First-principles data

[HSE06@PBE] monoclinic Mo2WS6 (Cm), 2D form, layer count 2 (remark: doubtful): electron affinity = 3.67 eV
[PBE] monoclinic BaBiO3 (C2/m), neutral Bi vacancy (site 1 of 2), 30-atom cell: density of states within about 0.4 eV of the Fermi level = 0.101 states/eV per atom
[r2SCAN] tetragonal Pd2LaAs2 (I4/mmm), (1 0 0) facet, 8.7 Å thick: density of states within about 0.2 eV of the Fermi level = 0.502 states/eV per atom
[r2SCAN+rVV10] YScInN3 (Imm2), Ti substituting for In, under -1% of biaxial strain in the (100) plane, 1 in 5 (remark: doubtful: the moment doesn't fit the electron count, so bands are partly filled on this k-mesh): net spin moment of the cell = 0.703 μB, largest spin moment on one atom = 0.338 μB
[PBE+D3(BJ)] fcc Cu, (0 0 1) facet, 3.6 Å thick: work function = 4.72 eV; vs experiment: work function = 4.59 eV (fcc, single crystal, (001) face)
[PBEsol] rocksalt CdSe, (1 1 0) facet, 6.0 Å thick: density of states within about 0.2 eV of the Fermi level = 0.354 states/eV per atom
[PBEsol] Zr4CN (Cmmm), neutral N-on-C antisite, 24-atom cell: density of states within about 0.4 eV of the Fermi level = 0.573 states/eV per atom
[PBE+D3] orthorhombic ZnHg2Te3 (Imm2), (0 1 0) facet, 20.6 Å thick: theoretical band gap = 0.62 eV